DFT results

Task: estimate the optB88-vdW result for Ag8Ge (space group I4/mmm).
Answer: mean density of states in a window of roughly ±0.2 eV centred on EF 0.244 states/eV per atom